Computed values

| crystal | system | method | remark | quadrupole coupling C_Q of ¹⁷O [MHz] |
|---|---|---|---|---|
| low-density amorphous structure of InGaZnO₄ at 5.53 grams per cubic centimetre | O atom (bonded to 3 Ga; 2.67 Å from the defect) at an O vacancy holding two H (charge 0; as two H on metals; the missing O was bonded to 1 In and 2 Ga; nearest metals Ga at 1.6 Å, In at 2.2 Å, Ga at 2.5 Å, Zn at 2.9 Å and Ga at 3.6 Å) | HSE06 on r2SCAN geometries | such values missed their lab check; a learned potential made the glass | 5.39 |